DFT results

r²SCAN+rVV10 run on freestanding (101)-oriented nonpolar Pbcn ZrO₂ thin film with a thickness of 12 cation layers, Miller indices referred to a 5.0 × 5.6 × 5.2 Å cell, clean surface (remark: not checked against measurements; the Pbcn crystal isn't quite a minimum; the film left that phase as it relaxed, and what it became depends on the search) finished: spacing between cation layers 1 and 2 (counted from the surface, mean of both faces) = 0.964 Å, spacing between cation layers 2 and 3 (counted from the surface, mean of both faces) = 2.587 Å, spacing between cation layers 3 and 4 (counted from the surface, mean of both faces) = 1.105 Å, spacing between cation layers 4 and 5 (counted from the surface, mean of both faces) = 2.490 Å, spacing between cation layers 5 and 6 (counted from the surface, mean of both faces) = 1.147 Å, spacing between cation layers 6 and 7 (counted from the surface, mean of both faces) = 2.473 Å
r²SCAN+rVV10 run on free-standing (111) slab of polar orthorhombic (Pca21) HfO₂ with 8 cation layers, polar axis along c, 4 H₂O adsorbed on each surface per 45 Å² cell (remark: not checked against measurements) finished: spacing between cation layers 1 and 2 (counted from the polarization's positive face) = 2.967 Å, spacing between cation layers 2 and 3 (counted from the polarization's positive face) = 2.962 Å, spacing between cation layers 3 and 4 (counted from the polarization's positive face) = 2.960 Å, spacing between cation layers 4 and 5 (counted from the polarization's positive face) = 2.960 Å, spacing between cation layers 5 and 6 (counted from the polarization's positive face) = 2.962 Å, spacing between cation layers 6 and 7 (counted from the polarization's positive face) = 2.960 Å
r²SCAN+rVV10 run on t-Hf₀.₅Zr₀.₅O₂ (001) slab in vacuum (P42/nmc, 6 cation layers), 1 peroxo-type O adatom(s) per 26 Å² surface cell on each side, layer-by-layer Hf/Zr ordering, indices of the 3.6 × 3.6 × 5.2 Å bulk cell (remark: not checked against measurements) finished: spacing between cation layers 1 and 2 (counted from the surface, mean of both faces) = 2.601 Å, spacing between cation layers 2 and 3 (counted from the surface, mean of both faces) = 2.604 Å, spacing between cation layers 3 and 4 (counted from the surface, mean of both faces) = 2.601 Å